crystal & system & method & remark & in-plane surface stress τ in the direction of the 7.13 Å cell vector (positive in tension) [N/m] & τ$_⊥$ (surface stress normal to the 7.13 Å cell edge, tension positive) [N/m] & unsigned shear surface stress along the cell's 7.13 Å side [N/m] \\
\hline
a free-standing (111) film of 3 cation layers cut from cubic (Fm-3m) HfO2 & bare, held to its symmetry & r2SCAN+rVV10 & not checked against measurements; keeps its phase only while its symmetry is held & 6.18 & 6.17 & 0.01 \\